| Crystal | Space group | Functional | L* value | CIELAB red-green coordinate a* | CIELAB b* (+ yellow, − blue) | C* |
|---|---|---|---|---|---|---|
| ordered MoAs1.5P0.5 | #8 | r²SCAN | 74 | 0.00 | -2 | 2 |
| Ag1 Ca1 Sn2 | #139 | r²SCAN | 89 | 1 | 0.00 | 1 |
| CaGaGe | C2/m | r²SCAN | 78 | 0.00 | -1 | 1 |
| Fe2 Ir1 Si1 | #216 | r²SCAN | 83 | -4 | 14 | 15 |
| Ga1 O1 Sc4 Zn1 | #63 | r²SCAN | 76 | 2 | 2 | 3 |
| Bi1 Mg2 Pd5 | #139 | r²SCAN | 82 | -1 | 4 | 4 |
| YCuZn | C2/m | r²SCAN | 80 | 2 | 12 | 12 |
| As3 N1 Se4 Y8 | #166 | r²SCAN | 49 | -7 | -13 | 15 |